DFT results

Crystal  Symmetry  Case  Functional  Magnetic moment per atom [Bohr magnetons per atom]
CoCu  R$\bar{3}$m, no. 166  (11$\bar{2}$0) surface plane, thickness t = 6.2 Å  PBE  0.87